DFT results

[AM05] intermetallic Rb3K2AuBi2 [R-3m, no. 166], neutral Rb-on-Au antisite, 32-atom cell, from the pure elements (remark: doubtful: it includes the strain energy of another functional's geometry): defect formation enthalpy ΔHf = 1.58 eV
[PBEsol] SrCaAuSi3 [Fmmm], neutral Sr-on-Ca antisite, 24-atom cell, from the pure elements: defect formation enthalpy ΔHf = 0.02 eV
[HSE06] Sc8Te [P-62m], neutral Sc vacancy (11-fold site), 27-atom cell, Sc-rich (remark: doubtful: it includes the strain energy of another functional's geometry): defect formation enthalpy ΔHf = 1.87 eV
[r²SCAN] SrRhCoSi2 (strontium rhodium cobalt silicide) [I-4m2, no. 119], neutral Rh-on-Co antisite, 25-atom cell, from the pure elements: defect formation enthalpy ΔHf = -1.38 eV